{"compound": "amorphous InGaZnO4 quenched at 3 K/ps", "system": "Ga atom (bonded to 4 O; 3.52 Å from the defect) at an O vacancy (charge +2; the missing O was bonded to 1 In, 1 Ga and 2 Zn; nearest metals Zn at 2.2 Å, In at 2.5 Å, Ga at 2.7 Å, Zn at 3.0 Å and In at 3.5 Å)", "method": "LAK on r2SCAN geometries", "remark": "such values missed their lab check; a learned potential made the glass; includes a lasting rearrangement of the glass", "⁷¹Ga quadrupolar coupling constant C_Q [MHz]": 21.3}
{"compound": "amorphous In-Ga-O with In:Ga = 1:5", "system": "Ga atom (bonded to 5 O at 1.83 to 2.04 Å), defect-free, melt-quenched sample 1", "method": "LAK on r2SCAN geometries", "remark": "such values missed their lab check; a learned potential made the glass", "⁷¹Ga quadrupolar coupling constant C_Q [MHz]": -25.4}
{"compound": "amorphous Ga2O3", "system": "Ga atom (bonded to 4 O at 1.86 to 1.88 Å), defect-free, quenched sample 4", "method": "LAK on r2SCAN geometries", "remark": "such values missed their lab check; a learned potential made the glass", "⁷¹Ga quadrupolar coupling constant C_Q [MHz]": -19.5}
{"compound": "amorphous indium gallium zinc oxide with an atomic ratio of In:Ga:Zn = 1:3:2", "system": "Ga atom (bonded to 4 O at 1.82 to 1.87 Å), defect-free, melt-quenched sample 2", "method": "LAK on r2SCAN geometries", "remark": "such values missed their lab check; a learned potential made the glass", "⁷¹Ga quadrupolar coupling constant C_Q [MHz]": -6.7}